First-principles data

r²SCAN run on Ca2MgPd2 (Immm) finished: average Bader volume of Ca = 15.1 Å³, average Bader volume of Mg = 10.7 Å³, average Bader volume of Pd = 36.1 Å³
r²SCAN run on Sr2TiIrO6 (Fm-3m) finished: average volume per atom = 12.1 Å³ per atom
HSE06 run on La2Mn3Sb3O14 (C2/m) finished: computed bandgap = 2.42 eV
r2SCAN+U run on Ca9Y3Co4O24 (P1) finished: nearest-neighbour Co–O distance = 1.77 Å, nearest-neighbour Y–O distance = 2.29 Å, nearest-neighbour Ca–O distance = 2.30 Å
r²SCAN run on Zr7Sn (Fm-3m) finished: bare conduction-electron plasma energy E_p = 4.31 eV, energy of the lowest-lying plasmon = 16.25 eV, plasmonic quality factor −ε_1/ε_2 at 633 nm = 0.13, solar absorptance at zero transmittance = 37 %, visible light transmission (VLT) through a 10 nm film = 24 %, average interband ε₂ between 800 and 2500 nm = 46
r²SCAN run on SrPd2SbAs (I4/mmm) finished: hyperbolic spectral bandwidth Δ(ħω) = 0.00 eV, average interband ε₂ between 800 and 2500 nm = 27
r2SCAN+U run on NaFeZr2F11 (C2/m) finished: magnetization M = 0.00 μB/atom
r2SCAN+rVV10 run on K4Np3S8 (R-3m) finished: mean Bader charge on potassium atoms = 0.82 e, mean Bader charge on neptunium atoms = 2.06 e, mean Bader charge on sulfur atoms = -1.18 e
r²SCAN run on Sr4IrAu (P4/mmm) finished: intraband plasma frequency = 1.54 eV, rms band velocity at the Fermi level = 4.70 ×10⁵ m/s, ρλ = 99.7 ×10⁻¹⁶ Ω m², lowest plasma frequency ω_p = 1.47 eV, max. plasma freq. = 1.57 eV, ρ_0λ along the best axis = 96.4 ×10⁻¹⁶ Ω m²
r²SCAN run on Na3B20 (Cmmm) finished: rigidity modulus = 107 GPa, Young modulus = 259 GPa, transverse contraction ratio = 0.21, crystallographic density D_x = 2.17 g/cm^3, bulk modulus = 149 GPa, elastic anisotropy (universal index) = 2.0
r2SCAN+U run on V3O5F (P-1) finished: 3d orbital population per V atom (occupied states) = 3.0, centroid of the occupied V 3d PDOS (E_VBM = 0) = -3.58 eV, 2p orbital population per O atom (occupied states) = 4.9, centroid of the occupied O 2p PDOS (E_VBM = 0) = -4.52 eV, 2p orbital population per F atom (occupied states) = 5.6, centroid of the occupied F 2p PDOS (E_VBM = 0) = -6.36 eV
r²SCAN run on Mo2GaC (R3m) finished: ΔE_f = -0.12 eV atom⁻¹
r²SCAN run on SrPd2Ag (R-3m) finished: average Bader volume of Sr = 18.5 Å³, average Bader volume of Pd = 21.4 Å³, average Bader volume of Ag = 19.7 Å³
r²SCAN run on CuNiMnSe4 (Imma) finished: ρλ figure of merit along the worst transport axis = 28.7 ×10⁻¹⁶ Ω m², transport spin polarization P_t = 90 %
r²SCAN run on KLiV2O6 (C2/c) finished: hole effective mass at 4 degrees from the direction perpendicular to the bc plane = 7.5 mₑ, effective mass of holes at 4° to the c-axis = 11 mₑ, effective hole mass parallel to b = 13 mₑ
HSE06 run on Li2HfZrRh2Ge2 (P-4m2) finished: computed smallest valence-to-conduction band separation at the same k-point = 2.27 eV, computed energy gap including spin-orbit interaction = 1.98 eV, computed direct band gap with SOC = 2.22 eV
r2SCAN+rVV10 run on C8H18BrLiN2O4 (Fdd2) finished: electron density-of-states effective mass = 4.7 mₑ, effective DOS N_c (T = 300 K) = 2.5e+20 per cm³, CB1–CB2 separation = 0.13 eV, hole DOS mass m_dh = 25 mₑ, effective density of states in the valence band at 300 K = 3.1e+21 per cm³, splitting of the top two valence bands = 0.00 eV
r2SCAN+rVV10 run on RbK2Au3As2 (R-3m) finished: mean Bader charge on rubidium atoms = 0.78 e, mean Bader charge on potassium atoms = 0.78 e, mean Bader charge on gold atoms = -0.39 e, mean Bader charge on arsenic atoms = -0.58 e
r²SCAN run on RhAsP (P21/c) finished: electric field gradient V_zz at Rh = 7.30 ×10²¹ V/m², EFG asymmetry (Rh) = 0.80, electric field gradient V_zz at As = -15.6 ×10²¹ V/m², EFG asymmetry (As) = 0.78, As NQCC (absolute value) = 117 MHz, highest-frequency As NQR line = 64.4 MHz
r²SCAN run on Hf2Zr2C3 (C2/m) finished: second-order elastic constant C44 = 135 GPa, second-order elastic constant C55 = 122 GPa, second-order elastic constant C66 = 134 GPa, second-order elastic constant C15 = 7.3 GPa, second-order elastic constant C25 = 1.5 GPa, second-order elastic constant C35 = 11.8 GPa
r²SCAN run on K2MgPt2O6 (C2/m) finished: Mg NQCC (absolute value) = 6.95 MHz, highest-frequency Mg NQR line = 2.09 MHz
r²SCAN run on YIrGa4 (Cmcm) finished: electronic DOS at the Fermi energy = 0.27 per eV per atom
r²SCAN run on La2CuAu3Si4 (P-4m2) finished: mean Bader charge on lanthanum atoms = 1.61 e, mean Bader charge on copper atoms = -0.18 e, mean Bader charge on gold atoms = -1.34 e, mean Bader charge on silicon atoms = 0.24 e
r2SCAN+rVV10 run on NaTl2InBr4 (P2/m) finished: electric field gradient V_zz at Na = 0.115 ×10²¹ V/m², EFG asymmetry (Na) = 0.16, Na NQCC (absolute value) = 0.288 MHz, highest-frequency Na NQR line = 0.145 MHz, electric field gradient V_zz at In = -1.21 ×10²¹ V/m², EFG asymmetry (In) = 0.61